Compound	Symmetry	System	Theory	Remark	Result
Cu₂SrSi₂	I4/mmm	-	LAK	not checked against measurements	Sharvin conductance per unit area through the (001) plane 0.654 ×10¹⁵ S/m²; Sharvin conductance per unit area through the (100) plane 0.568 ×10¹⁵ S/m²; Sharvin conductance per unit area through the (110) plane 0.551 ×10¹⁵ S/m²; Sharvin conductance per unit area through the (101) plane 0.586 ×10¹⁵ S/m²; Sharvin conductance per unit area through the (111) plane 0.563 ×10¹⁵ S/m²; ballistic conductance per area, mean over all planes 0.597 ×10¹⁵ S/m²
In₂NiY	Cmcm	r2SCAN structure, axes a < c < b	r2SCAN	-	Sharvin conductance per unit area through the (001) plane 0.316 ×10¹⁵ S/m²; Sharvin conductance per unit area through the (100) plane 0.462 ×10¹⁵ S/m²; Sharvin conductance per unit area through the (010) plane 0.322 ×10¹⁵ S/m²; Sharvin conductance per unit area through the (110) plane 0.451 ×10¹⁵ S/m²; Sharvin conductance per unit area through the (101) plane 0.433 ×10¹⁵ S/m²; Sharvin conductance per unit area through the (011) plane 0.350 ×10¹⁵ S/m²